Q: What does HSEsol give for the (010) facet of AgHgSI (P212121) (7.6 Å film)?
A: The computed bandgap energy is 2.8 eV.

Q: What does rev-vdW-DF2 give for Ag_Ge in GeSb4S7 (P-3m1) (1 in 4) (remark: doubtful)?
A: The substitution energy is 0.6 eV.